Q: What does r2SCAN with spin–orbit coupling give for Y$_{2}$MnSe$_{4}$ (space group #227)?
A: The Mn orbital moment for magnetization along [110] is 0.010 μ_B and the Mn orbital moment for magnetization along [1 $\bar{1}$ 0] is 0.010 μ_B.

Task: estimate the r2SCAN with spin–orbit coupling result for CaMnCl6 (space group C2).
Answer: Mn orbital magnetic moment (spin quantization axis along [0.59 0 1]) 0.002 μ_B and m$_{orb}$(Mn) for M ∥ b 0.003 μ_B

Q: What does r2SCAN with spin–orbit coupling give for Zr$_{2}$FePt$_{3}$Si$_{4}$ (space group #115)?
A: The m$_{L}$(Fe) with spins along the a direction is 0.041 μ_B.

Q: What does r2SCAN with spin–orbit coupling give for VWPt4 (space group P4/mmm)?
A: The m$_{orb}$(V) for M ∥ c is -0.013 μ_B.

Task: estimate the r2SCAN with spin–orbit coupling result for Fe2Pt3Cu (space group P4/mmm).
Answer: m$_{orb}$(Fe) for M ∥ c 0.067 μ_B, m$_{orb}$(Cu) for M ∥ c 0.001 μ_B, m$_{L}$(Fe) with spins along the a direction 0.060 μ_B and m$_{L}$(Cu) with spins along the a direction -0.013 μ_B

Task: estimate the r2SCAN with spin–orbit coupling result for Ti$_{2}$FeNiPt$_{2}$Ga$_{2}$ (space group #115).
Answer: m$_{orb}$(Fe) for M ∥ c 0.024 μ_B and m$_{L}$(Fe) with spins along the a direction 0.025 μ_B

Q: What does r2SCAN with spin–orbit coupling give for MnPd$_{7}$Sb$_{2}$Te$_{2}$ (space group #139)?
A: The m$_{orb}$(Mn) for M ∥ c is 0.017 μ_B and the Mn orbital moment for magnetization along [110] is 0.013 μ_B.

Q: What does r2SCAN with spin–orbit coupling give for AgCrGeS$_{3}$ (space group #63)?
A: The m$_{L}$(Cr) with spins along the a direction is -0.020 μ_B and the m$_{orb}$(Cr) for M ∥ b is -0.019 μ_B.

Q: What does r2SCAN with spin–orbit coupling give for KCrSnO$_{4}$ (space group #6)?
A: The Cr orbital moment for magnetization along [104] is -0.026 μ_B.

Task: estimate the r2SCAN with spin–orbit coupling result for CrAlSi (space group #43).
Answer: m$_{orb}$(Cr) for M ∥ c 0.015 μ_B and m$_{L}$(Cr) with spins along the a direction 0.015 μ_B

Q: What does r2SCAN with spin–orbit coupling give for Fr$_{2}$MnBr$_{6}$ (space group #225)?
A: The Br orbital moment for magnetization along [1 1 $\bar{1}$] is 0.012 μ_B and the Br orbital moment for magnetization along [1 $\bar{1}$ 0] is 0.012 μ_B.

Q: What does r2SCAN with spin–orbit coupling give for Mn$_{2}$NiSb$_{6}$ (space group #162)?
A: The m$_{orb}$(Mn) for M ∥ c is 0.021 μ_B and the Mn orbital moment for magnetization along [1 $\bar{1}$ 0] is 0.025 μ_B.

Task: estimate the r2SCAN with spin–orbit coupling result for C$_{5}$H$_{8}$Cl$_{3}$MnNO (space group #14).
Answer: Mn orbital magnetic moment (spin quantization axis along [−0.64 0 1]) 0.004 μ_B and Mn orbital magnetic moment (spin quantization axis along [1 0 0.68]) 0.004 μ_B

Q: What does r2SCAN with spin–orbit coupling give for MnSn3Br8 (space group R-3m)?
A: The Mn orbital magnetic moment (spin quantization axis along [−0.81 0.81 1]) is 0.014 μ_B and the Mn orbital moment for magnetization along [110] is 0.014 μ_B.

Task: estimate the r2SCAN with spin–orbit coupling result for Hf$_{2}$TiIn$_{3}$ (space group #65).
Answer: m$_{L}$(Hf) with spins along the a direction -0.014 μ_B, m$_{L}$(Ti) with spins along the a direction -0.067 μ_B and m$_{orb}$(Hf) for M ∥ b -0.016 μ_B

Task: estimate the r2SCAN with spin–orbit coupling result for Na$_{3}$Cd$_{2}$FeO$_{6}$ (space group #12).
Answer: Fe orbital magnetic moment (spin quantization axis along [0.33 0.08 1]) 0.007 μ_B and Fe orbital magnetic moment (spin quantization axis along [0.45 1 −0.26]) 0.008 μ_B